Calculations on one additional C atom incorporated in an amorphous W2C matrix (in one cell, at the most stable site, with nearby atoms W 2.07, W 2.14, W 2.14, W 2.15, W 2.20, W 2.21 Å away) with DFT-r2SCAN (remark: a learned potential made the glass) yield a Bader charge of C of -1.62 e, a rough partial volume of C of 4.6 Å³ and a largest displacement of a host atom (one of C) of 0.14 Å.
Calculations on a C atom (in CO; bonded to O, and to N and Si of the surface) of reacted CO (inserted into a surface Si-N bond) on amorphous Si3N4 slab with 4.3 F/nm² and 4.3 NH/nm² on its surface (coverage 0.86 per nm²) with r2SCAN on r2SCAN+rVV10 geometries (remark: one small patch, and a learned potential made the glass; the surface is metastable, as it has a lower form; other products may be lower) yield a Bader charge of C (ground state) of 0.84 e.
With r2SCAN on r2SCAN+rVV10 geometries, we obtain for a C atom (bonded to 2 C and N, and to Ta of the surface) of intact adsorbed aniline on clean (110) surface of tantalum (coverage 0.81 per nm²) a Bader charge of C (ground state) of 0.17 e, a Bader charge of C (with the core hole, counting its charge) of -0.90 e and an adsorbate's gain of Bader electrons with the core hole (which overstates the charge transfer) of 0.89.
Calculations on Se_C in 4H-SiC (P6_3mc) (4H polytype, charge +2, on the C site with 4 Si at 1.89 Å, atom: C with 4 Si at 1.84 to 1.90 Å, 3.2 Å from the defect) with DFT-r2SCAN yield a Bader charge of C (ground state) of -2.72 e and a change in the Bader charge of C (from the perfect crystal) of 0.01 e.
Calculations on a C atom (bonded to 2 H, C and S) of intact adsorbed EtSH on La2O3(0001) (hexagonal phase, clean surface) (coverage 0.83 per nm²) with r2SCAN on r2SCAN+rVV10 geometries (remark: at best metastable, as a reacted form is lower) yield a Bader charge of C (ground state) of -0.08 e.
Calculations on a C atom (in C2H6Al; bonded to 3 H and Al; one of 2 alike) of the adsorbed product of the step AlMe3 → AlMe2* + Me* on bare TiN(100) (coverage 0.86 per nm²) with r2SCAN on r2SCAN+rVV10 geometries (remark: the program warned about the relaxation's electronic state; the product may have lower forms) yield a Bader charge of C (ground state) of -0.78 e, a Bader charge of C (with the core hole, counting its charge) of -1.39 e, an adsorbate's gain of Bader electrons with the core hole (which overstates the charge transfer) of 0.67 and a range of the initial-state C 1s shifts over the like atoms (highest less lowest) of 0.08 eV.
With r2SCAN on r2SCAN+rVV10 geometries, we obtain for a C atom (in C4H12NSi; bonded to 3 H and Si, and to Ta of the surface) of reacted SiMe2(NMe2)2 (split into C4H12NSi (on Ta) and C2H6N (on Ta)) on bare θ-TaN(0001), ending in Ta (coverage 1.12 per nm²) (remark: the surface is metastable, as it has a lower form; other products may be lower) a Bader charge of C (ground state) of -0.74 e, a Bader charge of C (with the core hole, counting its charge) of -1.42 e and an adsorbate's gain of Bader electrons with the core hole (which overstates the charge transfer) of 0.67.
With r2SCAN on r2SCAN+rVV10 geometries, we obtain for a C atom (in a molecule with no bond to the surface; bonded to 3 C and Ir) of intact adsorbed (1,3-cyclohexadiene)(methylcyclopentadienyl)iridium on α-cristobalite SiO2(101) with 4.9 Q³ silanols/nm² (coverage 0.61 per nm²) a Bader charge of C (ground state) of -0.09 e, a Bader charge of C (with the core hole, counting its charge) of -1.19 e and an adsorbate's gain of Bader electrons with the core hole (which overstates the charge transfer) of 0.05.
Calculations on (111) cleavage through a layer of interstitial C in Rh (Fm-3m) (4.0 C per nm² or 1 per 4 primitive cells of the plane, neutral cell, cut between atomic planes 2.19 Å apart, with C on the relaxed surface after cleaving) with DFT-r2SCAN (remark: r2SCAN probably overstates the clean faces' magnetism) yield a Bader charge of C of -0.37 e, a shortest C-Rh distance of 1.884 Å and a height of C above the outermost host atom of 1.00 Å.
With r2SCAN on r2SCAN+rVV10 geometries, we obtain for a C atom (in C8H18N2Ni; bonded to 3 H and C; C-C 1.52 Å; one of 4 alike) of the adsorbed product of the step Si-H* + Ni(iPr-amd)2 → Si-Ni(iPr-amd)* + HiPr-amd (iPr-amd = N,N'-diisopropylacetamidinato) on Si(100)-(2×1):H with H–Si–Si–H dimers (coverage 0.85 per nm²) (remark: the product may have lower forms) a Bader charge of C (ground state) of 0.21 e, a Bader charge of C (with the core hole, counting its charge) of -1.11 e, an adsorbate's gain of Bader electrons with the core hole (which overstates the charge transfer) of 0.20 and a range of the initial-state C 1s shifts over the like atoms (highest less lowest) of 0.28 eV.
With r2SCAN on r2SCAN+rVV10 geometries, we obtain for a C atom (bonded to 3 H and N; C-N 1.47 Å; one of 5 alike) of intact adsorbed Al(NMe2)3 on bare Ir(111) (coverage 0.98 per nm²) a Bader charge of C (ground state) of 0.35 e, a Bader charge of C (with the core hole, counting its charge) of -0.79 e, an adsorbate's gain of Bader electrons with the core hole (which overstates the charge transfer) of 0.51 and a range of the initial-state C 1s shifts over the like atoms (highest less lowest) of 0.37 eV.
With r2SCAN on r2SCAN+rVV10 geometries, we obtain for a surface C atom (bonded to 3 C, and to O of the adsorbate; 0.1 Å above the adsorbate-free surface's top heavy atom) beside intact adsorbed acetylacetone (enol) on bare diamond(100), with symmetric dimers (2×1) (coverage 0.99 per nm²) (remark: at best metastable, as a reacted form is lower) a Bader charge of C (ground state) of 0.48 e and a Bader charge of C (with the core hole, counting its charge) of -0.47 e.
Calculations on a C atom (bonded to 3 H and N; one of 4 alike) of intact adsorbed SiMe2(NMe2)2 on bare Pt(111) (coverage 0.94 per nm²) with r2SCAN on r2SCAN+rVV10 geometries yield a Bader charge of C (ground state) of 0.25 e, a Bader charge of C (with the core hole, counting its charge) of -0.81 e and an adsorbate's gain of Bader electrons with the core hole (which overstates the charge transfer) of 0.46.
Calculations on a C atom (in C2H6In; bonded to 3 H and In) of reacted InMe3 (split into C2H6In (on Al and F) and CH3 (on Al)) on AlN(0001), with three F for every four top Al atoms (coverage 1.00 per nm²) with r2SCAN on r2SCAN+rVV10 geometries (remark: the slab has an unscreened polarization field; other products may be lower) yield a Bader charge of C (ground state) of -0.39 e, a Bader charge of C (with the core hole, counting its charge) of -1.21 e and an adsorbate's gain of Bader electrons with the core hole (which overstates the charge transfer) of 0.13.
With r2SCAN on r2SCAN+rVV10 geometries, we obtain for a C atom (bonded to 3 F and C) of intact adsorbed CF3COOH on fluorinated monoclinic HfO2(-111) with a surface F density of 18.3 × 10¹⁴ cm⁻² (coverage 0.76 per nm²) (remark: the surface is metastable, as it has a lower form; a bond of the surface opens) a Bader charge of C (ground state) of 1.97 e, a Bader charge of C (with the core hole, counting its charge) of 0.95 e and an adsorbate's gain of Bader electrons with the core hole (which overstates the charge transfer) of 0.09.
With r2SCAN on r2SCAN+rVV10 geometries, we obtain for a C atom (bonded to H and 2 C, and to Al of the surface) of intact adsorbed CoCp(CO)2 on clean (111) surface of aluminum (coverage 0.91 per nm²) (remark: partly dissociated, with a bond stretched by over 18%) a Bader charge of C (ground state) of -0.49 e, a Bader charge of C (with the core hole, counting its charge) of -1.35 e and an adsorbate's gain of Bader electrons with the core hole (which overstates the charge transfer) of 0.61.
Calculations on a C atom (in C4H11NSi; bonded to 2 H and C, and to 3 Mo of the surface) of reacted SiH3(NEt2) (split into C4H11NSi (on Mo) and 2 × H (on Mo)) on bare Mo(110) (coverage 0.89 per nm²) with r2SCAN on r2SCAN+rVV10 geometries (remark: other products may be lower) yield a Bader charge of C (ground state) of -0.50 e, a Bader charge of C (with the core hole, counting its charge) of -1.21 e and an adsorbate's gain of Bader electrons with the core hole (which overstates the charge transfer) of 0.67.
Calculations on a C atom (bonded to O and Co, and to Cu of the surface; one of 2 alike) of intact adsorbed Co(CO)3(NO) on clean (111) surface of copper (coverage 1.14 per nm²) with r2SCAN on r2SCAN+rVV10 geometries yield a Bader charge of C (ground state) of 0.93 e, a Bader charge of C (with the core hole, counting its charge) of 0.31 e, an adsorbate's gain of Bader electrons with the core hole (which overstates the charge transfer) of 0.90 and a range of the initial-state C 1s shifts over the like atoms (highest less lowest) of 0.12 eV.
Calculations on a C atom (in C7H12NOZr; bonded to 3 H and N; one of 2 alike) of the adsorbed product of the step O-Zr(C5H5)(NMe2)2* + H2O → O-Zr(C5H5)(NMe2)(OH)* + HNMe2 (earlier: ZrCp(NMe2)3 binds at O-H and loses NMe2 as HNMe2) on amorphous InGaZnO4 with 6.9 OH per nm² (coverage 0.86 per nm²) with r2SCAN on r2SCAN+rVV10 geometries (remark: one small patch, and a learned potential made the glass; the surface is metastable, as it has a lower form; the product may have lower forms) yield a Bader charge of C (ground state) of 0.32 e, a Bader charge of C (with the core hole, counting its charge) of -0.78 e, an adsorbate's gain of Bader electrons with the core hole (which overstates the charge transfer) of 0.15 and a range of the initial-state C 1s shifts over the like atoms (highest less lowest) of 0.08 eV.
With r2SCAN on r2SCAN+rVV10 geometries, we obtain for a C atom (in C3H8AlO2; bonded to 3 H and C; one of 2 alike) of the adsorbed product of the step O-AlMe(OiPr)* + H2O → O-Al(OH)(OiPr)* + CH4 (earlier: AlMe2(OiPr) monomer binds at O-H and loses Me as CH4) on hydroxylated α-Al2O3(0001) surface with 15.3 bridging OH groups per nm² (coverage 0.73 per nm²) (remark: the product may have lower forms) a Bader charge of C (ground state) of -0.01 e, an adsorbate's gain of Bader electrons with the core hole (which overstates the charge transfer) of 0.09 and a range of the initial-state C 1s shifts over the like atoms (highest less lowest) of 0.19 eV.
Calculations on a C atom (in C6H16HfN2; bonded to 2 H, N and C; one of 2 alike) of the adsorbed product of the step O-H* + O-Hf(NEtMe)3* → (O)2Hf(NEtMe)2* + HNEtMe (earlier: Hf(NEtMe)4 binds at O-H and loses NEtMe as HNEtMe) on monoclinic ZrO2(001) hydroxylated to 7.5 bridged OH groups/nm² (coverage 0.93 per nm²) with r2SCAN on r2SCAN+rVV10 geometries (remark: the product may have lower forms) yield a Bader charge of C (ground state) of 0.34 e, a Bader charge of C (with the core hole, counting its charge) of -0.77 e, an adsorbate's gain of Bader electrons with the core hole (which overstates the charge transfer) of 0.17 and a range of the initial-state C 1s shifts over the like atoms (highest less lowest) of 0.13 eV.
Calculations on a C atom (bonded to 2 H, N and C; C-N 1.45 Å, C-C 1.53 Å) of intact adsorbed Zr(NEtMe)4 on clean (0001) surface of ruthenium (coverage 0.63 per nm²) with r2SCAN on r2SCAN+rVV10 geometries yield a Bader charge of C (ground state) of 0.43 e.
With r2SCAN on r2SCAN+rVV10 geometries, we obtain for a C atom (in C8H13Pt; bonded to 3 H and C) of reacted Pt(MeCp)Me3 (split into C8H13Pt (on Ge) and CH3 (on Ge)) on bare Ge(100), with buckled dimers (p(2×2)) (coverage 0.78 per nm²) (remark: other products may be lower) a Bader charge of C (ground state) of 0.03 e, a Bader charge of C (with the core hole, counting its charge) of -1.12 e and an adsorbate's gain of Bader electrons with the core hole (which overstates the charge transfer) of 0.28.
Calculations on a C atom (bonded to 3 C and Ru; one of 2 alike) of intact adsorbed Ru(EtCp)2 on pristine Cu2O(111) (coverage 0.81 per nm²) with r2SCAN on r2SCAN+rVV10 geometries (remark: another termination may be more stable; the surface is metastable, as it has a lower form) yield a Bader charge of C (ground state) of -0.06 e and a range of the initial-state C 1s shifts over the like atoms (highest less lowest) of 0.14 eV.
Calculations on C hopping between interstitial positions in Re (P6_3/mmc) (at the highest saddle for diffusion within the (001) plane, C next to 4 Re) with DFT-r2SCAN yield a Bader charge of C of -1.14 e and a Bader volume of C of 8.0 Å³.
With r2SCAN on r2SCAN+rVV10 geometries, we obtain for a C atom (bonded to 2 O, and to N of the surface) of intact adsorbed CO2 on pristine GaN(10-10) (coverage 1.01 per nm²) (remark: less sure, as electrons probably drifted into a level that the hole pulls down) a Bader charge of C (with the core hole, counting its charge) of 0.69 e and an adsorbate's gain of Bader electrons with the core hole (which overstates the charge transfer) of 0.98.
Calculations on a C atom (bonded to 3 C and Ru) of intact adsorbed Ru(EtCp)2 on clean (111) surface of palladium (coverage 0.95 per nm²) with r2SCAN on r2SCAN+rVV10 geometries (remark: partly dissociated, with a bond stretched by over 18%) yield a Bader charge of C (ground state) of -0.10 e, a Bader charge of C (with the core hole, counting its charge) of -1.22 e and an adsorbate's gain of Bader electrons with the core hole (which overstates the charge transfer) of 0.85.
Calculations on a C atom (in C8H13Pt; bonded to 3 H and Pt; C-Pt 2.06 Å) of reacted Pt(MeCp)Me3 (split into C8H13Pt (on Ge and Si) and CH3 (on Si)) on pristine Si0.5Ge0.5(100) with buckled dimers in a p(2×2) arrangement (coverage 0.82 per nm²) with r2SCAN on r2SCAN+rVV10 geometries (remark: one random arrangement of the alloy; other products may be lower) yield a Bader charge of C (ground state) of -0.19 e, a Bader charge of C (with the core hole, counting its charge) of -1.08 e and an adsorbate's gain of Bader electrons with the core hole (which overstates the charge transfer) of 0.29.
With r2SCAN on r2SCAN+rVV10 geometries, we obtain for a C atom (in C4H10GaO; bonded to 3 H and C; one of 2 alike) of the adsorbed product of the step O-GaEt2* + N2O → O-GaEt(OEt)* + N2 (earlier: GaEt3 binds at O-H and loses Et as C2H6) on (010) β-Ga2O3 hydroxylated to 5.8 bridging and 5.8 terminal OH/nm² (coverage 0.73 per nm²) (remark: the product may have lower forms) a Bader charge of C (ground state) of 0.02 e, a Bader charge of C (with the core hole, counting its charge) of -1.13 e, an adsorbate's gain of Bader electrons with the core hole (which overstates the charge transfer) of 0.14 and a range of the initial-state C 1s shifts over the like atoms (highest less lowest) of 0.22 eV.
With r2SCAN on r2SCAN+rVV10 geometries, we obtain for a C atom (in C3H10NOSn; bonded to 3 H and N; one of 2 alike) of the adsorbed product of the step O-SnMe(NMe2)2* + H2O → O-SnMe(NMe2)(OH)* + HNMe2 (earlier: SnMe(NMe2)3 binds at O-H and loses NMe2 as HNMe2) on (0001)-oriented wurtzite-phase ZnO, surface-hydroxylated to 5.6 bridging OH groups/nm² (coverage 0.92 per nm²) (remark: the slab has an unscreened polarization field; the product may have lower forms) a Bader charge of C (ground state) of 0.31 e, a Bader charge of C (with the core hole, counting its charge) of -0.79 e and an adsorbate's gain of Bader electrons with the core hole (which overstates the charge transfer) of 0.18.
With r2SCAN on r2SCAN+rVV10 geometries, we obtain for a C atom (bonded to 3 H and C; one of 4 alike) of intact adsorbed Hf(NEtMe)4 on clean NiSi(010) (Pnma setting, b the shortest axis) (coverage 0.44 per nm²) (remark: the thin slab distorts; the surface is metastable, as it has a lower form) a Bader charge of C (ground state) of 0.06 e and a range of the initial-state C 1s shifts over the like atoms (highest less lowest) of 0.38 eV.
With r2SCAN on r2SCAN+rVV10 geometries, we obtain for a C atom (bonded to 2 H, N and C) of intact adsorbed BuNH2 on hydroxylated anatase TiO2(001) surface (4.7 terminal OH/nm²) (coverage 0.78 per nm²) (remark: the real surface's full reconstruction is left out; at best metastable, as a reacted form is lower) a Bader charge of C (ground state) of 0.33 e, a Bader charge of C (with the core hole, counting its charge) of -0.75 e and an adsorbate's gain of Bader electrons with the core hole (which overstates the charge transfer) of 0.13.